| Compound | Case | Theory | Remark | Result |
|---|---|---|---|---|
| hydroxylated monoclinic ZrO2(-111) facet bearing 4.5 bridging OH groups per square nanometer | reaction O-H* + SiMe3(NMe2) → O-SiMe3* + HNMe2 (SiMe3(NMe2) = (dimethylamino)trimethylsilane), lateral cell area: 1.33 nm² | optB88-vdW//r2SCAN+rVV10 | not checked against measurements | reaction energy before product desorption, relative to the separated reactants -1.55 eV; ΔE_rxn (separated reactants → separated products) -1.02 eV; byproduct desorption energy, E_des 0.52 eV |
| CH4(ads) → CH3(ads) + H(ads) on ε-TaN(10-11) (N termination) | - | optB88-vdW//rev-vdW-DF2 | not checked against measurements | reaction energy at infinite separation of the adsorbed species -0.85 eV |
| a-HfO2 with an OH site density of 6.7 sites/nm² | reaction [C6H6N]* + Hf(MeCp)2Me2 → Me* + [C6H6N]Hf(MeCp)2Me (Hf(MeCp)2Me2 = dimethylbis(methylcyclopentadienyl)hafnium) at a full inhibitor layer of aniline (bound by aniline + OH* → C6H6N* + H2O; 4.2 per nm²), less one molecule per cell,, lateral cell area: 1.19 nm² | ωB97M-V//r2SCAN+rVV10 | not checked against measurements; one patch of a glass that a learned potential made | reaction energy before product desorption, relative to the separated reactants -0.67 eV; ΔE_rxn (separated reactants → separated products) 0.66 eV |
| fluorinated bixbyite In2O3(111), with 3.4 bridging F per nm² | etch step *InF2 + HCl(g) → *InF2-Cl + H (on 1 O) (HCl splitting its H-Cl bond), 1.78 nm² cell | RPBE//r2SCAN+rVV10 | not checked against measurements | ΔE (separated reactants → product) -0.62 eV |
| Al(N(CH3)2)(CH3)2* → Al(CH3)2* + N(CH3)2* on the Al-terminated Al3Ti(110) surface | - | RPBE//rev-vdW-DF2 | this method puts whole depositions too far uphill | reaction energy at infinite separation of the adsorbed species -0.11 eV |
| the reaction Mo(cyclo[CCHCHCHCHCH])(C6H6)* → Mo(C6H6)* + cyclo[CCHCHCHCHCH]* on Si-terminated hexagonal MoSi2(10-11) | - | rev-vdW-DF2 | this method puts whole depositions too far uphill | reaction energy at infinite separation of the adsorbed species -0.73 eV |
| the reaction CHC(C)O* → CCO* + CH* on Mo(110) | - | rev-vdW-DF2 | not checked against measurements | reaction energy at infinite separation of the adsorbed species -0.78 eV |
| splitting of surface-bound Si3H8 into surface-bound SiH3SiHSiH3 and one hydrogen adatom on the nickel/silicon-terminated (010) face of NiSi (b the shortest axis, c the longest) | - | RPBE//rev-vdW-DF2 | not checked against measurements; an adsorbate has partly split; the surface itself rearranges; a bond is so stretched that an adsorbate may be little more than its pieces | reaction energy at infinite separation of the adsorbed species -0.67 eV |
| amorphous Si3N4 film surface with NH2 and NH site densities of 4.3 and 4.3 nm⁻², respectively | reaction [C2H3O2]* + MoF6 → F* + [C2H3O2]MoF5 at a full inhibitor layer of acetic acid (bound by AcOH + NH2* → C2H3O2* + NH3; 4.3 per nm²), less one molecule per cell,, lateral cell area: 1.16 nm² | rev-vdW-DF2//r2SCAN+rVV10 | not checked against measurements; its edge-sharing tetrahedra may be unusually reactive; one patch of a glass that a learned potential made; the by-product is still bonded; the slab has a lower form | relative energy of the intermediate still holding the byproduct (separated reactants = 0) 0.35 eV |
| reaction cyclo[C(CF3)CHC(CF3)OSiHO]* → SiHOC(CF3)(CHC(CF3)(O))* on Ir(211) | - | RPBE//rev-vdW-DF2 | not checked against measurements | reaction energy at infinite separation of the adsorbed species 0.69 eV |
| otherwise clean Si0.75Ge0.25(001)-(2×1) | reaction H* + H* → H2(g) (recombinative desorption) at neighbouring atoms of two dimers in one row (Si-H and Si-H), 2.41 nm² slab cell | r2SCAN+rVV10 | not checked against measurements; one random arrangement of the alloy | energy change of reaction, final state = separated products 1.81 eV; reaction energy with products still adsorbed 1.74 eV; E_des (product) 0.06 eV |
| the reaction Rh(C2H4)2* → Rh(C2H4)* + C2H4* on Rh(211) | - | rev-vdW-DF2 | this method puts whole depositions too far uphill; a pose with a barely broken bond is lower | reaction energy at infinite separation of the adsorbed species -0.41 eV |